DFT results

| formula | symmetry | system | theory | remark | result |
|---|---|---|---|---|---|
| SbTeSe4 | #10 | - | HSE06+D3(BJ) | - | density of states within about 0.4 eV of the Fermi energy 0.301 states/eV per atom |
| Cu2ZnGeS4 | #40 | (100) biaxial strain, ε∥ = +1.5%, ε⊥ = 0 | AM05 | - | density of states within about 0.4 eV of the Fermi energy 0.320 states/eV per atom |
| ordered Hf0.125Zr0.125Ti0.75N | #69 | - | OFR2 | - | density of states within about 0.4 eV of the Fermi energy 0.408 states/eV per atom |
| HfVSn2S8 | P3m1 | - | rev-vdW-DF2 | - | density of states within about 0.4 eV of the Fermi energy 0.255 states/eV per atom; spin polarization near EF 75.22 %; largest atomic spin magnetic moment 1.163 μB |
| Ba3TaTi2O9 | #164 | - | SCAN | - | density of states within about 0.4 eV of the Fermi energy 0.224 states/eV per atom |
| Zr3As4 | #220 | -0.8% [001] uniaxial strain | HSE | - | density of states within about 0.4 eV of the Fermi energy 0.142 states/eV per atom |
| Mg2In4AlZnSn4 | #23 | (010) plane strained biaxially by -0.5% | r²SCAN | doubtful | density of states within about 0.4 eV of the Fermi energy 0.335 states/eV per atom |
| VBr3 | #12 | spin-restricted | r2SCAN+D3(BJ) | - | density of states within about 0.4 eV of the Fermi energy 0.767 states/eV per atom; energy relative to the ferromagnetically initialized configuration 1002 meV per V atom |
| Y5HfN6 | #12 | pressure: 5 GPa | HSE12s | - | density of states within about 0.4 eV of the Fermi energy 0.107 states/eV per atom |
| LaFe4Al8 | #139 | pressure: 5 GPa | GGA-PBEsol | - | density of states within about 0.4 eV of the Fermi energy 0.619 states/eV per atom; spin polarization near EF -26.24 %; Voigt–Reuss–Hill shear modulus 96.51 GPa; E_VRH 237.1 GPa; elastic stiffness coefficient c11 310.8 GPa; elastic stiffness coefficient c12 55.02 GPa |
| La3Ni2S6 | I4/mmm | - | rMS-RPBEl | - | density of states within about 0.4 eV of the Fermi energy 0.445 states/eV per atom |
| AuIn2 | #62 | (100) plane strained biaxially by -1.6% | GGA-PBEsol | doubtful | density of states within about 0.4 eV of the Fermi energy 0.362 states/eV per atom |
| Ge2Sb2Se5 | #156 | - | rev-vdW-DF2 | - | density of states within about 0.4 eV of the Fermi energy 0.328 states/eV per atom; relative energy taking the P-3m1 atomic ordering with 29% unlike-species pairs as zero 44.39 meV atom⁻¹ |
| Ni4V2Ge5 | Ibam | +2% uniaxial strain along [100], other dimensions held | GGA-PBEsol | - | density of states within about 0.4 eV of the Fermi energy 0.714 states/eV per atom; ΔE vs. the undeformed cell 4.119 meV atom⁻¹; stress along the uniaxial loading direction (positive for tension) 4.785 GPa |
| Pt3Ir2Al | Cmmm | - | vdW-DF-cx | - | density of states within about 0.4 eV of the Fermi energy 1.010 states/eV per atom |
| δ-Ni2Si | - | (100) plane strained biaxially by -2.25% | HSE | - | density of states within about 0.4 eV of the Fermi energy 0.235 states/eV per atom; ΔE vs. the undeformed cell 6.467 meV atom⁻¹; ⟨σ∥⟩ (tension positive) -2.552 GPa |
| YGa12 | #225 | - | GGA-PBEsol | - | density of states within about 0.4 eV of the Fermi energy 0.212 states/eV per atom; Voigt–Reuss–Hill shear modulus 18.31 GPa; E_VRH 49.48 GPa; elastic stiffness coefficient c11 64.33 GPa; elastic stiffness coefficient c12 50.88 GPa; elastic stiffness coefficient c44 34.83 GPa |
| Fe6Pd5Ni | #71 | - | mBEEF | - | density of states within about 0.4 eV of the Fermi energy 0.649 states/eV per atom; spin polarization near EF -59.28 %; largest atomic spin magnetic moment 3.185 μB |
| InAl6P6Sb | #160 | at the lattice parameters of GaAl6P6Sb | GGA-PBEsol | - | density of states within about 0.4 eV of the Fermi energy 0.060 states/eV per atom |
| G-phase MnAl12 | - | - | rMS-RPBEl | - | density of states within about 0.4 eV of the Fermi energy 0.278 states/eV per atom |
| Ba2PbScTi2O9 | #164 | - | GGA-PBEsol | - | density of states within about 0.4 eV of the Fermi energy 0.555 states/eV per atom |
| NbMo3SSe7 | P3m1 | -0.8% biaxial strain in the (0001) plane | r2SCAN+rVV10 | - | density of states within about 0.4 eV of the Fermi energy 0.222 states/eV per atom; ΔE vs. the undeformed cell 1.881 meV atom⁻¹; ⟨σ∥⟩ (tension positive) -1.839 GPa |
| TiSn2NbS8 | P3m1 | - | r²SCAN | - | density of states within about 0.4 eV of the Fermi energy 0.258 states/eV per atom |
| Li7Mg5Ni4Ag2 | #8 | (001) plane strained biaxially by -1% | GGA-PBEsol | - | density of states within about 0.4 eV of the Fermi energy 0.410 states/eV per atom; ΔE vs. the undeformed cell 1.051 meV atom⁻¹; ⟨σ∥⟩ (tension positive) -1.117 GPa |
| CsTlRuBr6 | P4/nmm | - | GGA-PBEsol | - | density of states within about 0.4 eV of the Fermi energy 0.473 states/eV per atom; spin polarization near EF -69.74 %; largest atomic spin magnetic moment 1.328 μB; energy relative to the F-43m ordering -8.118 meV atom⁻¹ |
| VAu6Ni | #123 | - | WC | - | density of states within about 0.4 eV of the Fermi energy 1.027 states/eV per atom; largest atomic spin magnetic moment 2.591 μB |
| ordered Hf0.6Ti0.4Se1.8Te0.2 | #156 | pressure: 4.5 GPa | HSE | - | density of states within about 0.4 eV of the Fermi energy 0.148 states/eV per atom |
| AgIrPt4Al8 | P2/m | - | HSE03 | - | density of states within about 0.4 eV of the Fermi energy 0.224 states/eV per atom |
| ordered Ag2In0.5Ga0.5 | #63 | (100) plane strained biaxially by -1.5% | OFR2 | - | density of states within about 0.4 eV of the Fermi energy 0.232 states/eV per atom |
| YMn2SnSi | #107 | +1% [110] uniaxial strain | r²SCAN | - | density of states within about 0.4 eV of the Fermi energy 0.521 states/eV per atom; largest atomic spin magnetic moment 2.613 μB |
| NiPdIn2 | #47 | chemically ordered, P4/mmm | HSE12s | - | density of states within about 0.4 eV of the Fermi energy 0.288 states/eV per atom |
| Hf3PbC2 | #194 | - | TPSS | - | density of states within about 0.4 eV of the Fermi energy 0.258 states/eV per atom |